Computed values

PBEsol on HSE06 geometries run on HfO2 (Pca21), Ta on Hf's site next to Y on Hf's site, charge -1, spin 1/2, about C1 symmetry, nucleus: Hf with 7 O at 1.99 to 2.25 Å, 3.93 Å from the atom with the most spin (remark: hardly checked against measurements for such a metal; the electron may be partly the host's own; the isotropic part lacks core polarization) finished: isotropic ¹⁷⁷Hf hyperfine coupling a = 9.91 MHz, axial ¹⁷⁷Hf hyperfine coupling b (A∥ = a + 2b) = 0.61 MHz